Simulation summary

We ran PBEsol on Gd substituting for Nb in B-Nb2O5 (C2/c) (1 in 8) and found that its lattice parameter a is 12.95 Å, its unit cell dimension b is 4.937 Å, its unit-cell parameter c is 5.676 Å, its average bond length at the dopant site (6 nearest neighbors) is 2.246 Å and its volume change per atom is 3.863 %.
We ran r2SCAN on SnGe3C2 (P3m1) and found that its lattice parameter a is 3.611 Å and its unit-cell parameter c is 9.025 Å.
When Ba2YSnO6 (Fm-3m) is calculated with r2SCAN, the lattice parameter a is 8.543 Å.
We ran r2SCAN on Y2ZnAl (P4/mmm) and found that its lattice parameter a is 3.559 Å and its unit-cell parameter c is 7.273 Å.
We ran r2SCAN on zinc-site aluminum (Al_{Zn}) in Ba2CoZnN (P4/mmm) (1/6 substitution) and found that its lattice parameter a is 5.822 Å, its unit-cell parameter c is 3.518 Å, its average bond length at the dopant site (10 nearest neighbors) is 3.400 Å and its volume change per atom is 0.783 %.
We ran r2SCAN on Sb substituting for Te (site 5 of 7) in Mg2Hg3Zn2Te7 (Cm) (14.3% Sb) and found that its lattice parameter a is 19.93 Å, its unit cell dimension b is 4.444 Å, its unit-cell parameter c is 11.14 Å, its average bond length at the dopant site (4 nearest neighbors) is 2.753 Å and its volume change per atom is -0.436 %.
When Hf4Zr3C7 (R-3m) is calculated with r2SCAN, the lattice parameter a is 3.302 Å and the unit-cell parameter c is 56.65 Å.
We ran r2SCAN on iridium-site nickel (Ni_{Ir}) in Fe3Ir (P4/mmm) (1/8 substitution) and found that its lattice parameter a is 4.160 Å, its unit-cell parameter c is 2.916 Å, its average bond length at the dopant site (8 nearest neighbors) is 2.509 Å and its volume change per atom is -0.926 %.
We ran r2SCAN on indium-site rhodium (Rh_{In}) in Ti2InN (P6_3/mmc) (1/8 substitution) and found that its lattice parameter a is 3.061 Å, its unit-cell parameter c is 13.89 Å, its average bond length at the dopant site (12 nearest neighbors) is 2.978 Å and its volume change per atom is -1.531 %.
We ran r2SCAN on tellurium-site phosphorus (P_{Te}) in CrPd5Te (P4/mmm) (1/4 substitution) (remark: not the ground state) and found that its lattice parameter a is 3.991 Å, its unit-cell parameter c is 7.201 Å, its average bond length at the dopant site (8 nearest neighbors) is 2.481 Å and its volume change per atom is -2.677 %.
When Mn substituting for Ir (next to 12 Ir) in RuIr7 (Fm-3m) (1 in 28) is calculated with r2SCAN, the lattice parameter a is 7.668 Å, the average bond length at the dopant site (12 nearest neighbors) is 2.712 Å and the volume change per atom is -0.188 %.
When copper-site nickel (Ni_{Cu}) in BaCuPS4 (I-4) (1/4 substitution) is calculated with r2SCAN, the lattice parameter a is 6.838 Å, the unit-cell parameter c is 7.761 Å, the average bond length at the dopant site (4 nearest neighbors) is 2.231 Å and the volume change per atom is -1.350 %.